GGA-PBE predicts that ferberite (FeWO4) (P2/c) (no spin) (remark: doubtful: the average over energy may be far from the value at the Fermi level itself, and can even change the other way) has an electronic DOS in a window of about ±0.4 eV centered on the Fermi energy of 0.570 states/eV per atom.
GGA-PBE predicts that AlF3 (Pm-3m) (+1.5% uniaxial strain along [001]) has a calculated band gap Eg of 7.53 eV. As measured, unstrained AlF3 (R-3c) has a band gap of 11.0 eV (approximate value).
GGA-PBEsol predicts that InAlCO (P3m1) (-1.2% biaxial strain in the (0001) plane) has an out-of-plane strain ε⊥ for the (0001) orientation of 0.948 %.
GGA-PBEsol gives NaMgSb (P4/nmm) an elastic constant C33 of 53.28 GPa, an elastic constant C44 of 13.15 GPa, a νH of 0.262, a longitudinal wave velocity of the polycrystalline aggregate of 3.817 km s⁻¹, a S-wave velocity of the polycrystalline material of 2.168 km s⁻¹ and an elastic Debye temperature θD of 239.1 K.
EAM (force field) predicts that Co2Al3 (R-3m) (remark: doubtful: it relaxed to a cell whose proportions differ from the given one's by over 8%) has an arithmetic mean of the Voigt and Reuss shear moduli of 43.43 GPa, a Hill-averaged Young's modulus of 112.6 GPa, an elastic constant C11 of 155.1 GPa, an elastic constant C12 of 63.33 GPa, an elastic constant C13 of 55.17 GPa and an elastic constant C33 of 170.4 GPa.
GGA-PBEsol predicts that rhombohedral Sb (R-3m) (+1.5% biaxial strain in the (11-20) plane) has a mean biaxial stress (tension positive) of 1.215 GPa.
RPBE gives ordered Hf₀.₂₅Zr₀.₂₅Ti₀.₅Si (Pm) (+3.6% biaxial strain in the (001) plane) an electronic DOS in a window of about ±0.2 eV centered on the Fermi energy of 0.324 states/eV per atom, a strain energy of 31.27 meV/atom and a mean biaxial stress (tension positive) of 8.167 GPa.
GGA-PBE gives YRe₂SiC (Cmcm) a volume per atom of 15.7 Å^3/atom.